Calculated properties

hexagonal CdTe
functional: AMSET (on r²SCAN's bands)
electron mobility μ_n in the solar cell: 622.6 cm² V⁻¹ s⁻¹
hole mobility μ_p in the solar cell: 34.0 cm² V⁻¹ s⁻¹

orthorhombic ordered Mg0.5Hg0.5Se (Pmn2_1)
functional: AMSET (on r²SCAN's bands)
electron mobility μ_n in the solar cell: 184.4 cm² V⁻¹ s⁻¹
hole mobility μ_p in the solar cell: 18.3 cm² V⁻¹ s⁻¹

monoclinic AgGaTeS (Cc)
functional: AMSET (on r²SCAN's bands)
electron mobility μ_n in the solar cell: 546.2 cm² V⁻¹ s⁻¹
hole mobility μ_p in the solar cell: 103.1 cm² V⁻¹ s⁻¹

orthorhombic Mg2Cd3TeS4 (Cmc2_1), light: lamp, lifetime: 1, gap: HSE06, bands: semilocal
functional: AMSET (on r²SCAN's bands)
electron mobility μ_n in the solar cell: 162.3 cm² V⁻¹ s⁻¹
hole mobility μ_p in the solar cell: 7.9 cm² V⁻¹ s⁻¹

Sm2PdO4 (P21/c), light: 405, lifetime: 1, gap: HSE06, bands: semilocal
functional: AMSET (on r²SCAN's bands)
electron mobility μ_n in the solar cell: 6.2 cm² V⁻¹ s⁻¹
hole mobility μ_p in the solar cell: 3.9 cm² V⁻¹ s⁻¹

triclinic ordered AgI1.5Cl0.5 (P-1)
functional: AMSET (on r²SCAN's bands)
electron mobility μ_n in the solar cell: 13.5 cm² V⁻¹ s⁻¹
hole mobility μ_p in the solar cell: 2.4 cm² V⁻¹ s⁻¹

Ba3Si2As4 (C2/c)
functional: AMSET (on r²SCAN's bands)
electron mobility μ_n in the solar cell: 35.7 cm² V⁻¹ s⁻¹
hole mobility μ_p in the solar cell: 4.2 cm² V⁻¹ s⁻¹

orthorhombic barium molybdenum nitride Ba3MoN4 (Pbca), light: 405, lifetime: 1, gap: HSE06, bands: semilocal, electron mobility: 2, hole mobility: 2
functional: a device simulation on DFT inputs
remark: with an input set by hand
electron mobility μ_n in the solar cell: 2.0 cm² V⁻¹ s⁻¹
hole mobility μ_p in the solar cell: 2.0 cm² V⁻¹ s⁻¹

orthorhombic CuP4Se4I (Cmce), light: 405, lifetime: 1, gap: HSE06, bands: semilocal, electron mobility: 5, hole mobility: 5
functional: a device simulation on DFT inputs
remark: with an input set by hand
electron mobility μ_n in the solar cell: 5.0 cm² V⁻¹ s⁻¹
hole mobility μ_p in the solar cell: 5.0 cm² V⁻¹ s⁻¹

Cu2CdGeTe2S2 (C2)
functional: AMSET (on r²SCAN's bands)
electron mobility μ_n in the solar cell: 1286.2 cm² V⁻¹ s⁻¹
hole mobility μ_p in the solar cell: 126.3 cm² V⁻¹ s⁻¹

chalcopyrite BeGeP2
functional: AMSET (on r²SCAN's bands)
electron mobility μ_n in the solar cell: 727.5 cm² V⁻¹ s⁻¹
hole mobility μ_p in the solar cell: 461.3 cm² V⁻¹ s⁻¹

monoclinic Ba2BiTaO6
functional: AMSET (on r²SCAN's bands)
electron mobility μ_n in the solar cell: 63.7 cm² V⁻¹ s⁻¹
hole mobility μ_p in the solar cell: 79.0 cm² V⁻¹ s⁻¹

orthorhombic barium cadmium arsenide Ba2CdAs2 (Cmc2_1)
functional: AMSET (on r²SCAN's bands)
electron mobility μ_n in the solar cell: 149.8 cm² V⁻¹ s⁻¹
hole mobility μ_p in the solar cell: 50.4 cm² V⁻¹ s⁻¹

monoclinic bismuth indium selenide Bi3InSe6 (Pm), light: 638, lifetime: 1, gap: HSE06, bands: semilocal
functional: AMSET (on r²SCAN's bands)
electron mobility μ_n in the solar cell: 62.5 cm² V⁻¹ s⁻¹
hole mobility μ_p in the solar cell: 65.5 cm² V⁻¹ s⁻¹

orthorhombic calcium gallium arsenide Ca3GaAs3 (Pnma)
functional: AMSET (on r²SCAN's bands)
electron mobility μ_n in the solar cell: 84.1 cm² V⁻¹ s⁻¹
hole mobility μ_p in the solar cell: 71.0 cm² V⁻¹ s⁻¹

tetragonal MgHgSi2P4 (I-4)
functional: AMSET (on r²SCAN's bands)
electron mobility μ_n in the solar cell: 208.5 cm² V⁻¹ s⁻¹
hole mobility μ_p in the solar cell: 55.2 cm² V⁻¹ s⁻¹

tetragonal Be2SnGeAs4 (I-4)
functional: AMSET (on r²SCAN's bands)
electron mobility μ_n in the solar cell: 419.8 cm² V⁻¹ s⁻¹
hole mobility μ_p in the solar cell: 485.5 cm² V⁻¹ s⁻¹

tetragonal cadmium beryllium telluride Cd4BeTe5 (I-4)
functional: AMSET (on r²SCAN's bands)
electron mobility μ_n in the solar cell: 451.9 cm² V⁻¹ s⁻¹
hole mobility μ_p in the solar cell: 50.7 cm² V⁻¹ s⁻¹

chalcopyrite AgAlTe2
functional: AMSET (on r²SCAN's bands)
electron mobility μ_n in the solar cell: 608.6 cm² V⁻¹ s⁻¹
hole mobility μ_p in the solar cell: 89.6 cm² V⁻¹ s⁻¹

hexagonal lanthanum copper tin selenide La3CuSnSe7 (P6_3)
functional: AMSET (on r²SCAN's bands)
electron mobility μ_n in the solar cell: 13.8 cm² V⁻¹ s⁻¹
hole mobility μ_p in the solar cell: 8.7 cm² V⁻¹ s⁻¹

orthorhombic ZnGaAsS (Pmn2_1), light: 450, lifetime: 1, gap: HSE06, bands: semilocal
functional: AMSET (on r²SCAN's bands)
electron mobility μ_n in the solar cell: 941.8 cm² V⁻¹ s⁻¹
hole mobility μ_p in the solar cell: 197.1 cm² V⁻¹ s⁻¹

orthorhombic ZnSnN2 (Pna2_1)
functional: AMSET (on r²SCAN's bands)
electron mobility μ_n in the solar cell: 3882.8 cm² V⁻¹ s⁻¹
hole mobility μ_p in the solar cell: 52.6 cm² V⁻¹ s⁻¹

Mg2ZnP2 (P3m1)
functional: AMSET (on r²SCAN's bands)
electron mobility μ_n in the solar cell: 124.0 cm² V⁻¹ s⁻¹
hole mobility μ_p in the solar cell: 42.1 cm² V⁻¹ s⁻¹

trigonal ordered ZnSe0.2S0.8 (P3m1), light: 450, lifetime: 1, gap: G0W0, bands: semilocal
functional: AMSET (on r²SCAN's bands)
electron mobility μ_n in the solar cell: 307.6 cm² V⁻¹ s⁻¹
hole mobility μ_p in the solar cell: 48.8 cm² V⁻¹ s⁻¹